formula; symmetry; functional; remark; formation enthalpy [eV/atom]
rhombohedral AlNbC2; R-3m, No. 166; MACE-MPA-0 (machine-learned potential); -; -0.02
tetragonal HfGeO4; I-4m2, No. 119; GGA-PBE; -; -2.44
monoclinic InVTe4; P2/m, No. 10; r²SCAN; doubtful: it includes the strain energy of another functional's geometry; -0.27
monoclinic CoPdNi2Ge4; Pm, No. 6; GGA-PBEsol; -; -0.38
InB5N6; P3m1; PET-MAD-S 1.6 (machine-learned potential); doubtful: it includes the strain energy of another functional's geometry; -0.67
hexagonal Ti3Co3Ge2Si; P-6, No. 174; GGA-PBE; doubtful: it includes the strain energy of another functional's geometry; -0.64
monoclinic GeSi3O8; P2/m, No. 10; RPBE; doubtful: it includes the strain energy of another functional's geometry; -2.03
orthorhombic Cs5LiS6; Amm2, No. 38; GGA-PBE; -; -0.88